Calculations on Si-doped β-Ga$_{2}$O$_{3}$ (C2/m, 4.17% of Ga sites substituted, 1.6×10²¹ cm⁻³) (periodic supercell, dopant charge state q = 0, site next to 4 O, undoped r2SCAN cell parameters, site point group m, SOC not included) with TASK on r2SCAN geometries (remark: the same calculation in HSE06 missed its lab check) yield a conductivity effective mass along a for the undoped host with rigid bands filled to the same electron concentration of 0.517 m_0, a b-axis optical mass m*$_{opt}$ (undoped host, rigid bands, same electron concentration) of 0.482 m_0 and a rigid-band optical effective mass of the undoped host along c* at the same electron density of 0.480 m_0. With r2SCAN meta-GGA, we obtain for W-doped β-Ga$_{2}$O$_{3}$ (C2/m, 8.33% of Ga sites substituted, 3.2×10²¹ cm⁻³) (periodic supercell, dopant charge state q = 0, site next to 6 O, undoped r2SCAN cell parameters, site point group m, SOC not included) (remark: the same calculation in HSE06 missed its lab check; dopant states pin the Fermi level, so the carrier count is an estimate) a conductivity effective mass along a for the undoped host with rigid bands filled to the same electron concentration of 0.318 m_0, a b-axis optical mass m*$_{opt}$ (undoped host, rigid bands, same electron concentration) of 0.318 m_0 and a rigid-band optical effective mass of the undoped host along c* at the same electron density of 0.306 m_0. With LAK on r2SCAN geometries, we obtain for Zr-doped β-Ga$_{2}$O$_{3}$ (C2/m, 8.33% of Ga sites substituted, 3.2×10²¹ cm⁻³) (dopants: neutral and periodic, site neighbors: 6 O, lattice: undoped r2SCAN, SOC: off) (remark: the same calculation in HSE06 missed its lab check) a conductivity effective mass along a for the undoped host with rigid bands filled to the same electron concentration of 0.614 m_0, a b-axis optical mass m*$_{opt}$ (undoped host, rigid bands, same electron concentration) of 0.578 m_0 and a rigid-band optical effective mass of the undoped host along c* at the same electron density of 0.570 m_0. With LAK on r2SCAN geometries, we obtain for Ce-doped β-Ga$_{2}$O$_{3}$ (C2/m, 8.33% of Ga sites substituted, 3.2×10²¹ cm⁻³) (dopants: neutral and periodic, site neighbors: 6 O, lattice: undoped r2SCAN, SOC: off) (remark: the same calculation in HSE06 missed its lab check; dopant states pin the Fermi level, so the carrier count is an estimate) a conductivity effective mass along a for the undoped host with rigid bands filled to the same electron concentration of 0.345 m_0, a b-axis optical mass m*$_{opt}$ (undoped host, rigid bands, same electron concentration) of 0.343 m_0 and a rigid-band optical effective mass of the undoped host along c* at the same electron density of 0.333 m_0.